Simulation summary

r2SCAN+rVV10 gives Hg5TeSe4 in R3m a shear modulus G of 12 GPa and an E-modulus of 34 GPa.